Computed values

Q: What does r2SCAN meta-GGA give for orthorhombic Ti6Co5Ir (#71)?
A: The V_zz at the Ir nucleus is -3.07 ×10²¹ V/m², the asymmetry parameter of the electric field gradient at Ir is 0.71, the size of the Ir NMR quadrupolar coupling C_Q is 60.5 MHz and the highest Ir NQR frequency is 32.7 MHz.

Task: estimate the r2SCAN+rVV10 result for AgHgTeI (R3m).
Answer: V_zz at the Hg nucleus 25.9 ×10²¹ V/m², asymmetry parameter of the electric field gradient at Hg 0.00, size of the Hg NMR quadrupolar coupling C_Q 243 MHz and highest Hg NQR frequency 121 MHz

Task: estimate the r2SCAN meta-GGA result for tetragonal MgHf2Ir2 (#127).
Answer: V_zz at the Hf nucleus 21.0 ×10²¹ V/m²

Task: estimate the r2SCAN meta-GGA result for monoclinic NaSr2OsO6 (#14).
Answer: V_zz at the Os nucleus 19.7 ×10²¹ V/m², asymmetry parameter of the electric field gradient at Os 0.28, size of the Os NMR quadrupolar coupling C_Q 409 MHz and highest Os NQR frequency 207 MHz